Calculated properties

compound; symmetry; theory; result
HgAg₂GeTe₂Se₂; No. 5; HSE; calculated Eg 0.69 eV
praseodymium indium oxide Pr₃InO; No. 221; r²SCAN+rVV10; "elastic shear modulus 47 GPa; Young modulus 118 GPa"